Calculations on MoF6 adsorbed on a full inhibitor layer of bis(dimethylamino)dimethylsilane (bound by SiMe2(NMe2)2 + H* → SiC4H12N* + C2H7N; 2.1 per nm²), less one molecule per cell, on amorphous SiO2 with 4.1 OH per nm² (1.45 nm² cell) with transition-state theory on HSE06-D3(BJ)//r²SCAN+rVV10 (remark: not checked against measurements; its electronic state is in doubt; one patch of a glass that a learned potential made; the reference layer relaxed to a lower form; the slab has a lower form; with estimated vibrations) yield a log10 of the rate constant for non-dissociative desorption in s⁻¹ at 250 °C of 12.9.
With transition-state theory on rev-vdW-DF2//r²SCAN+rVV10, we obtain for Mo(CO)6 adsorbed on a full inhibitor layer of HCOOH (bound by HCOOH + NH2* → CHO2* + NH3; 4.3 per nm²) on amorphous Si3N4, surface groups: 4.3 NH2/nm² + 4.3 NH/nm² (in-plane cell area 1.16 nm²) (remark: not checked against measurements; one patch of a glass that a learned potential made; the slab has a lower form; with estimated vibrations) a log10 of the rate constant for non-dissociative desorption in s⁻¹ at 150 °C of 12.2.